Computed values

C15 Au2Pb, +2.4% biaxial strain in the (110) plane by WC => average in-plane stress (tensile positive) 2.669 GPa
ordered Zr0.25Ti0.75O2 [C222, no. 21], +2.4% biaxial strain in the (010) plane, other dimensions held by DFT (PBE) => average in-plane stress (tensile positive) 9.387 GPa
hafnium oxide (HfO2) [Pbca, no. 61], +1.6% biaxial strain in the (001) plane by DFT (PBE) => average in-plane stress (tensile positive) 6.716 GPa
KCdSb [P4/nmm, no. 129], +2% biaxial strain in the (001) plane by WC => average in-plane stress (tensile positive) 1.054 GPa
ordered Si0.5Ge2.5N4 [Pm, no. 6], +3% biaxial strain in the (001) plane by DFT (r2SCAN) => average in-plane stress (tensile positive) 10.77 GPa
GaAlO3 [Cm, no. 8], +2% biaxial strain in the (100) plane, other dimensions held by DFT (PBE) => average in-plane stress (tensile positive) 7.390 GPa
K2NaCl3 [P-3m1, no. 164], +2.4% biaxial strain in the (0001) plane by DFT (PBE) => average in-plane stress (tensile positive) 0.672 GPa
perovskite barium zirconium sulfide, -4.5% biaxial strain in the (010) plane, other dimensions held by DFT (PBE) => average in-plane stress (tensile positive) -8.345 GPa
Hf2GeSiO8 [I-4], -3% biaxial strain in the (110) plane by DFT (PBE) => average in-plane stress (tensile positive) -11.25 GPa
ordered BaZr0.5Ti0.5O3 [P4/mmm, no. 123], +3% biaxial strain in the (100) plane, other dimensions held by DFT (PBE) => average in-plane stress (tensile positive) 9.612 GPa
hafnium silicon selenide (HfSiSe) [P4/nmm, no. 129], +2% biaxial strain in the (001) plane by DFT (PBE) => average in-plane stress (tensile positive) 4.235 GPa
ordered Sn0.0625Si0.4375Ge0.5 [Cm, no. 8], -2.4% biaxial strain in the (100) plane by DFT (PBE) => average in-plane stress (tensile positive) -4.527 GPa
Ge2N2O [Cmc21, no. 36], +2.4% biaxial strain in the (100) plane, other dimensions held by DFT (PBE) => average in-plane stress (tensile positive) 4.962 GPa
ordered Sn0.6Ge0.2Si0.2 [R3m, no. 160], -2% biaxial strain in the (0001) plane by DFT (PBE) => average in-plane stress (tensile positive) -2.189 GPa
Ba3Ti2SnO9 [Cmmm, no. 65], -3% biaxial strain in the (001) plane by DFT (PBE) => average in-plane stress (tensile positive) -10.65 GPa
CaCu3Zn2 [Cmmm, no. 65], -2% biaxial strain in the (010) plane by DFT (PBE) (remark: doubtful) => average in-plane stress (tensile positive) -2.907 GPa